At the DFT-HSE06 level, ScNaSe2 (space group R-3m) shows a calculated direct gap E_g^dir of 3.05 eV, a bandgap calculated with spin–orbit coupling (SOC) of 2.05 eV, a theoretical density of 4.08 g/cm3 and a decomposition energy (negative if stable) of -131 meV/atom.